DFT results

RPBE predicts that SrSi2 (strontium disilicide) (#191) has a N(E) within ~0.2 eV of EF of 0.613 states/eV per atom and a mean carrier speed at the Fermi energy of 6.299 10⁵ m/s.